DFT results

At the ωB97X-D3(BJ) level, the precursor complex in the gas-phase ligand metathesis of MoOCl4 with AlH(CH3)2 giving MoH(O)Cl3 and Al(CH3)2Cl (S = 0) shows a Al-Cl distance (bond that the reaction forms) of 2.32 Å and a Al-Cl Mayer bond order (bond that the reaction forms) of 0.49. According to DFT (PBEsol), Be on Co's site in B20 CoSi (P213) (remark: not checked against measurements) has a lowest principal value of the elastic dipole (positive if it expands the crystal) of 0.6 eV, a middle principal value of the elastic dipole (positive if it expands the crystal) of 0.6 eV and a highest principal value of the elastic dipole (positive if it expands the crystal) of 2.4 eV. At the r²SCAN+rVV10//rev-vdW-DF2 level, the elementary step CH3OH* → CH3O* + H* over Ru(0001) in the presence of 1.3 adsorbed PhEt molecules per nm² (1.59 nm² cell, PhEt: ethylbenzene) (remark: the same calculation in rev-vdW-DF2 missed its lab check on clean surfaces' barriers; any barrier to entering the layer is left out) shows an energy of the transition state relative to the gas-phase reactant of -0.17 eV. At the B2GP-PLYP-D3(BJ)//ωB97X-D3(BJ) level, the gas-phase dissociative electron attachment e⁻ + Mo(EtCp)2H → Mo(EtCp)H + EtCp⁻ (remark: not checked against measurements; a ground state's spin is unsure) shows a thermochemical threshold energy at 0 K of 3.56 eV. According to scalar-relativistic LDA, a two-atom system of uncharged Sb and Ir in free space (lowest-energy state found, with respect to the isolated atoms) (remark: not checked against measurements) has an interaction energy (0.9 Å apart) of 485.4 eV and an interaction energy (1 Å apart) of 306.0 eV. At the r²SCAN+rVV10 level, Hf(NEt2)4 adsorbed on amorphous HfO2 with 6.7 OH per nm² (molecular adsorption, coverage 0.42 nm⁻²) (remark: one small patch, and a learned potential made the glass; at best metastable, as a reacted form is lower in r2SCAN+rVV10) shows a net Bader charge on the adsorbate of 0.04 e and a vacuum level shift on adsorption of -0.18 eV. According to a collision-limit estimate on PBE0-D3(BJ), the gas-phase reaction RuF2 → RuF + F (remark: not checked against measurements; spin-orbit coupling is treated only roughly) has a log10 of an upper bound on the high-pressure rate constant in s⁻¹ (200 °C) of -39.8, a log10 of an upper bound on the high-pressure rate constant in s⁻¹ (300 °C) of -30.0 and a log10 of an upper bound on the high-pressure rate constant in s⁻¹ (400 °C) of -23.1. According to r²SCAN+rVV10, a hydroxylated MgO (111) facet (initially 13.1 bridging OH/nm²) at a surface uptake of 8.7 HF/nm² (A = 0.92 nm² per surface cell) (remark: a rebuilt layer, which a real surface needn't reach) has a highest occupied level of the slab's upper half (relative to vacuum) of -7.16 eV. At the r2SCAN meta-GGA level, an O vacancy with added 2 H near the interface of amorphous Al2O3 on amorphous InGa3Zn2O8 (0.3 Å into the amorphous InGa3Zn2O8 from interface 1) (remark: one site in one model; includes a wider rearrangement of the stack; a lower structure may be missing; not checked against measurements) shows a binding energy (positive if bound) relative to 2 separate atoms of interstitial H 5.5 Å into the amorphous InGa3Zn2O8 (Fermi level at the CBM of amorphous InGa3Zn2O8) of -0.85 eV. At the HSE06 on r²SCAN geometries level, the 24 In atoms in amorphous InGaZnO4 (cooled at 270 K/ps) (defect-free, quenched sample 4) (remark: such values missed their lab check, which had only other elements; a learned potential made the glass) shows a mean size of the quadrupole coupling C_Q of ¹¹⁵In (over all) of 211 MHz, a mean size of the quadrupole coupling C_Q of ¹¹⁵In (over the 11 bonded to 5 O) of 229 MHz and a mean size of the quadrupole coupling C_Q of ¹¹⁵In (over the 12 bonded to 6 O) of 202 MHz. At the transition-state theory on r²SCAN+rVV10 level, trimethylgallium adsorbed on a full inhibitor layer of (dimethylamino)trimethylsilane (bound by SiMe3(NMe2) → SiC5H14N* + ½ H2; 2.0 per nm²), less one molecule per cell, on bare Mo(110) (1.54 nm² cell) (remark: not checked against measurements; with estimated vibrations) shows a Arrhenius activation energy of molecular desorption (250 °C) of 1.95 eV, a log10 of the prefactor of molecular desorption in s⁻¹ (250 °C) of 18.4, a log10 of the rate constant of molecular desorption in s⁻¹ (150 °C) of -4.9, a log10 of the rate constant of molecular desorption in s⁻¹ (250 °C) of -0.5 and a log10 of the rate constant of molecular desorption in s⁻¹ (350 °C) of 2.5. At the rev-vdW-DF2 on r²SCAN+rVV10 geometries level, one triplet O2 molecule in a-Si:H with C_H = 10 at.% (simulation cell: H12Si108) (lowest-energy site in one cell, centered 2.8 Å from the nearest atom of the pristine glass, shortest contact O–Si 2.49 Å) (remark: not checked against measurements; a learned potential made the glass; the search can miss sites where the gas takes an electron or reacts; for the intact gas, which may also react with the glass; the gas is partly an ion, which semilocal DFT favours; some of the gas's spin passes to the glass) shows a solution energy (from the free gas, negative if bound) of -0.24 eV. At the harmonic transition-state theory on rev-vdW-DF2 level, the reaction SiBr4* → SiBr3* + Br* on Si-terminated NbSi2(10-12) (remark: this method missed its lab check on barriers) shows a log10 of the forward rate constant in s⁻¹ (200 °C) of 9.9, a log10 of the forward rate constant in s⁻¹ (300 °C) of 10.3, a log10 of the forward rate constant in s⁻¹ (400 °C) of 10.7, a log10 of the backward rate constant in s⁻¹ (300 °C, per site at unit coverages) of -3.5 and a log10 of the reaction probability per collision from the gas (300 °C) of -2.2. According to r²SCAN-D4//ωB97X-D3(BJ), the gas-phase ion-pair formation e⁻ + SiH2(NH2) → SiH2⁺ + NH2⁻ + e⁻ (remark: not checked against measurements) has a thermochemical threshold energy at 0 K of 11.98 eV. At the r²SCAN-D4//ωB97X-D3(BJ) level, the fragmentation of an isolated MoO2(OH)2 molecule into MoO2(OH)⁻ and OH upon electron attachment (remark: not checked against measurements) shows a thermochemical threshold energy at 0 K of 3.02 eV. According to PBEsol at r²SCAN's lattice, Si on Hf's site next to interstitial H in HfSiO4 (I41/amd) (charge +1, C1 symmetry) has a bond length H-O (at the defect) of 1.033 Å and a distance H···O (to the nearest acceptor that the defect's H faces) of 1.609 Å. According to r²SCAN+rVV10, the band of the wag of CH2 bonded to C and N (2 modes per cell) at the reacting site after the step Hf(NEtMe)4 → Hf(NEtMe)3* + NEtMe* on Si3N4(0001) (β phase, clean surface) (A_cell = 1.5 nm²) (remark: such values missed their lab check in r2SCAN+rVV10; the product may have lower forms) has a harmonic wavenumber (intensity-weighted mean) of 1379 cm-1. According to r²SCAN+rVV10, a 6-atom W cluster on TiN(111), with a full layer of F in the places of the next N (lowest form found, unreacted with the surface) (remark: this method missed its lab check; a larger cell may hold a lower, longer shape; rests on an intact structure that is metastable against reacting with the surface; the heaped form may be barely stable, or a saddle; an idealized termination) has a binding energy per atom against isolated adatoms (positive if bound) of 4.34 eV, an energy to detach one atom as an isolated adatom of 6.10 eV, an energy per atom relative to the bulk metal of 3.79 eV, a binding energy per atom against free atoms (positive if bound) of 4.56 eV, an energy to split into adsorbed clusters of 4 and 2 atoms of 8.27 eV and an energy to split into adsorbed clusters of 3 and 3 atoms of 8.81 eV. At the B2GP-PLYP-D3(BJ)//ωB97X-D3(BJ) level, the gas-phase dissociative electron attachment e⁻ + Et2O → CH3CHOCH2CH3 + H⁻ (parent molecule: diethyl ether) (remark: not checked against measurements) shows a thermochemical threshold energy at 0 K of 3.41 eV. At the r²SCAN+rVV10 level, the reaction Si-O + HCl → Si-Cl + H-O of one molecule with one Si-O bond in Si42C10O64 model of amorphous silicon oxycarbide containing 9 at.% carbon and no hydrogen (molecule alongside, prior to cleavage of one 1.7 Å bond selected for a low saddle-point energy, between the attacked Si (bonded to 3 O, 1 C) and the leaving O (bonded to 2 Si, bond angle 125°)) (remark: the glass is a bond-switching model) shows a Bader charge of the attacked Si of 3.10 e, a Bader charge of the leaving O of -1.62 e, a Bader charge of the molecule's Cl of -0.35 e and a Bader charge of the transferred H of 0.35 e. According to r²SCAN+rVV10//rev-vdW-DF2, AlI4 adsorbed on Al-terminated Al3Ta(110) (remark: the same calculation in rev-vdW-DF2 missed its lab check; a bond is so stretched that an adsorbate may be little more than its pieces; some starts fell apart, so it may be short-lived) has a formation energy (against Al(s), HI(g) and H2(g)) of -6.58 eV. According to r²SCAN+rVV10, the short-circuited TiB2/wz-Al0.75Sc0.25N/TiB2 heterostructure (Ti-terminated electrodes, all layers (0001)-oriented) (8 cation planes thick, ordered alloy with zigzag chains of the rarer cation, AlB2-type TiB2 strained to fit the film, abrupt single-domain model, at the interface that the polarization points away from) (remark: not checked against measurements; the electrode is strained by up to 6.8%) has an areal density of contacts from the film's N to the electrode's Ti of 11.1 per nm², a shortest length of contacts from the film's N to the electrode's Ti of 1.97 Å, a mean length of contacts from the film's N to the electrode's Ti of 1.99 Å, an areal density of contacts from the film's Sc to the electrode's Ti of 8.4 per nm², a shortest length of contacts from the film's Sc to the electrode's Ti of 3.11 Å and a mean length of contacts from the film's Sc to the electrode's Ti of 3.12 Å. At the r²SCAN on r²SCAN+rVV10 geometries level, the reaction Si-H + HBr → Si-Br + H2 of one molecule with one Si-H bond in a-SiN:H with 20 at.% H (Si44N62H26 model) (for a single site chosen for its low-energy transition state, bond length 1.47 Å, the Si under attack bound to 1 H and 3 N and the departing H to 1 Si) (remark: the same calculation in r2SCAN+rVV10 missed its lab check on reaction energies; the glass is a bond-switching model; the molecule splits at another bond first) shows a reaction energy (from the free gas and the empty glass, with the by-product removed to the gas, negative if favourable) of 0.24 eV. At the a collision-limit estimate on ωB97M-V//PBE0-D3(BJ) level, the gas-phase reaction Si(SiH3)(OMe)3 → Si(OMe)3 + SiH3 (remark: not checked against measurements) shows a log10 of an upper bound on the high-pressure rate constant in s⁻¹ (200 °C) of -19.4, a log10 of an upper bound on the high-pressure rate constant in s⁻¹ (300 °C) of -12.9 and a log10 of an upper bound on the high-pressure rate constant in s⁻¹ (400 °C) of -8.3.